{"formula": "ordered Hf0.5Zr0.5O2", "sg": "Pc, #7", "case": "tungsten–vacancy defect pair (W_Hf–v_Zr), polar orthorhombic phase, Hf and Zr in alternate (001) planes, charge -1, spin 1/2, about C1 symmetry, nucleus: Zr with 7 O at 2.00 to 2.29 Å, 2.13 Å from the atom with the most spin", "xc": "PBEsol on HSE06 geometries", "remark": "this charge is never the stable one; the isotropic part lacks core polarization", "⁹¹Zr dipolar hyperfine term T (A∥ = a_iso + 2T) [MHz]": -1.60}
{"formula": "monoclinic ZrO2", "sg": "P2_1/c, #14", "case": "aluminum–germanium defect pair (Al_Zr–Ge_Zr), charge 0, spin 1/2, about C1 symmetry, nucleus: Zr with 7 O at 2.03 to 2.29 Å, 2.21 Å from the atom with the most spin", "xc": "PBEsol on HSE06 geometries", "remark": "a lower, rearranged state exists; the isotropic part lacks core polarization", "⁹¹Zr dipolar hyperfine term T (A∥ = a_iso + 2T) [MHz]": -0.97}
{"formula": "zircon (ZrSiO4)", "case": "vacancy–vacancy defect pair (v_O–v_Si), charge -3, spin 1/2, about Cs symmetry, nucleus: Zr with 7 O at 2.14 to 2.30 Å, with the most spin", "xc": "r2SCAN on HSE06 geometries", "remark": "hardly checked against measurements for such a metal; the orbital term is left out, and may be large; the isotropic part lacks core polarization; in a test radical the isotropic part was over 25% off the all-electron value", "⁹¹Zr dipolar hyperfine term T (A∥ = a_iso + 2T) [MHz]": -18.7}